Computed values

At the HSE06 ΔSCF on r2SCAN+rVV10 geometries level, an O atom (bonded to H and C, and to Al of the surface) of intact adsorbed MeOH on a-Al2O3 (7.2 F/nm²) (adsorption density 0.90 nm⁻²) (remark: not checked against measurements; one small patch, and a learned potential made the glass; the surface is metastable, as it has a lower form) shows an O 1s core-electron binding energy shift (ΔCEBE) relative to O bonded to H and C in an isolated methanol molecule of 2.36 eV.
At the r2SCAN with semicore states level, an O atom (bonded to 2 In and 1 Ga at 1.85 to 2.17 Å) in amorphous In-Ga-Zn oxide (In:Ga:Zn = 2:2:1) (defect-free, quenched sample 7) (remark: such values missed their lab check; a learned potential made the glass) shows a ¹⁷O quadrupole coupling C_Q (eQV_zz/h) of 4.32 MHz.
At the r2SCAN-D4/SMD//B3LYP-D4 level, Si-O bond breaking by F⁻(aq) in SiO2 modeled as a Si(OH)3-OSi(OH)3 cluster (microsolvated by 6 extra waters, 1 mol/L etchant, associative route) (remark: this method missed its lab check) shows a complexation free energy at 25 °C (reactant complex minus separated reactants) of -31.5 kJ mol⁻¹, a Gibbs energy of activation Δ‡G for TS1 measured from the isolated reactants (formation of the Si-F bond, 25 °C) of 10.5 kJ mol⁻¹, a ΔG of the adduct intermediate with respect to the separate reactants at 25 °C of 2.2 kJ mol⁻¹, a ΔG of TS2 vs. separated reactants (Si–O cleavage, 25 °C) of 28.0 kJ mol⁻¹ and a relative Gibbs energy of the post-reaction complex (25 °C, separated reactants as zero) of -5.7 kJ mol⁻¹.
According to LAK on r2SCAN geometries, an In atom (bonded to 6 O; 3.76 Å from the defect) at an O vacancy holding one H (charge -1; as H on metal; the missing O was bonded to 1 In, 1 Ga and 2 Zn; nearest metals Ga at 2.0 Å, In at 2.1 Å, Zn at 2.3 Å, Zn at 2.4 Å and In at 3.6 Å) in a-InGaZnO4 (remark: such values missed their lab check, which had only other elements; a learned potential made the glass; it may ionize in a larger cell; metals trap two of the electrons, and in HSE06 such forms are almost never as stable as charge +1; the sign means little, as η is near 1) has a quadrupole coupling constant C_Q of ¹¹⁵In of 94 MHz.
At the transition-state theory on r2SCAN+rVV10 level, a single Mo adatom on the Ta(110) surface whose outermost layer is one-quarter Si (remark: not checked against measurements; a lower route may have been missed; the added element's arrangement is assumed; the prefactor is assumed, and may be tenfold off) shows a k_ex per path, adatom ↔ surface atom (T = 25 °C) of 1.5e-05 s⁻¹, a k_ex per path, adatom ↔ surface atom (T = 100 °C) of 0.052 s⁻¹, a k_ex per path, adatom ↔ surface atom (T = 250 °C) of 560 s⁻¹ and a k_ex per path, adatom ↔ surface atom (T = 400 °C) of 97000 s⁻¹.
According to r2SCAN with semicore states, an O atom (bonded to 3 In at 2.05 to 2.25 Å) in amorphous In2O3 (defect-free, quenched sample 4) (remark: such values missed their lab check; a learned potential made the glass) has a ¹⁷O quadrupole coupling C_Q (eQV_zz/h) of 3.96 MHz.
At the DD-PBE0 on HSE06 geometries level, the Cu interstitial complexed with Zn on a lattice site in diamond cubic silicon (space group Fd-3m, No. 227) (defect charge +1, total spin 1, approximate point group C3v) (remark: the ground state is unsure; probably depends on the cell's size) shows a total copper spin population of 0.09 electrons, a total silicon spin population of 1.75 electrons and a total zinc spin population of 0.15 electrons.
According to DFT (PBEsol), anatase TiO2:Ta,N (2 Ta replacing Ti, 2 N replacing O, 8-formula-unit cell) (space group P2221, lowest-energy configuration sampled, fully relaxed at zero pressure, a ≤ b in the parent anatase frame, single domain, strain held fixed, 0 K) (remark: the same calculation in r2SCAN+rVV10 missed its lab check) has a lowest eigenvalue of ε(0) of 28.3, an intermediate principal component of the diagonalized static dielectric tensor of 64.9 and a largest principal component of the total (electronic + ionic) static dielectric tensor of 70.1.
At the r2SCAN + Kubo-Greenwood on PBEsol geometries level, amorphous Mo30Si45N25 (a-Mo30Si45N25) (simulated melt quench, clamped nuclei) (remark: this method missed its lab check on glasses; the true value may be far higher, owing to localization; such Si-rich glasses come out far too low; a learned potential made the glass) shows a ρ(T → 0) of 477 μΩ cm.
According to HISS + transition-state theory with a kT/h prefactor, a Si dangling bond (backed by three Si, a centre of the Pb family) near the interface of Si4O5N2 on Si(001) (0.9 Å into the Si from interface 1, total charge 0, reaction: Si• + H2 → Si-H + H) (remark: one path at one site in one model; the released atom ends up bonded, not free; the same calculation in HSE06 missed its lab check) has a common logarithm of the zero-point-corrected back-reaction rate in s⁻¹ at 125 °C of 9.0 and a common logarithm of the zero-point-corrected back-reaction rate in s⁻¹ at 400 °C of 10.8.
At the RPBE level, Ru_6 cluster on the clean RuO2(110) surface (minimum-energy configuration found, non-reacted with the surface) (remark: the same calculation in r2SCAN+rVV10 missed its lab check; the slab's magnetism may be an artefact) shows an energy per atom to break the cluster up completely into isolated adatoms on the surface of 1.58 eV, a reaction energy for cluster(N) → cluster(N−1) + isolated adatom, all adsorbed of 2.51 eV, a ΔE per atom relative to bulk metal of 1.38 eV and a cluster binding energy per atom with respect to atoms in vacuum (> 0 if bound) of 4.60 eV.
At the rev-vdW-DF2 level, the reaction Ru(C6H6)(chd)* → Ru(cyclo[CCHCHCHCHCH])(chd)* + H* on Ru(0001) precovered with 3.8 NH per nm² (1.59 nm² cell, chd: 1,3-cyclohexadiene) (remark: this method missed its lab check on clean surfaces' barriers) shows an activation barrier relative to the adsorbed reactant of 0.78 eV and a ΔΔE_TS (covered − clean, each vs. gas phase) of 0.71 eV.